r2SCAN+U+rVV10 gives Mn₂(SeO₃)₃(SeO₄) (space group P3̄) an average volume per atom of 12.8 Å^3/atom.

r2SCAN predicts that Al (space group Immm) has a computed band gap of 0.00 eV. In experiments on Al (Fm-3m), the band gap is 0 eV (a metal, no gap).

the study of adsorption in HSE06+D4 (starting from r2SCAN's structures) gives a (110)-oriented AgCuMgSiS₄ surface (space group I4̄) (slab: large) an E_ads of CO (HSE06+D4) of -0.86 eV.

G0W0@r2SCAN predicts that BiGaO3 (space group R-3) has a one-shot GW band gap of 4.45 eV.